Calculated properties

## BaSrGe [F-43m], cell parameters taken from BaSrSi
PET-OMAD-S (machine-learned potential) results
lowest optical phonon at the zone centre (negative if imaginary): 105.0 cm⁻¹

## Ni4Ag [R-3m], cell parameters taken from Pd4Ag
HSE06 results
calculated band gap: 0.0 eV